DFT results

DFT (PBEsol) run on orthorhombic V4NiPd in Cmmm, ε_biax = -3% in the (001) plane (remark: without LO-TO splitting) finished: maximum zone-center phonon frequency (no LO-TO splitting) = 325 cm⁻¹
DFT (PBEsol) run on orthorhombic Sn2OFBr in Cmme, under +5.4% shear between [010] and [001] finished: E_strain = 2.869 meV/atom, τ = 0.929 GPa
hybrid DFT (HSE06) run on tetragonal ordered MgSn0.5Ge0.5P2 in I-4 finished: calculated smallest direct gap = 2.287 eV
vdW-DF-C09 run on BaIr2Co in R3m (remark: doubtful: it includes the strain energy of another functional's geometry) finished: formation energy = 0.06 eV per atom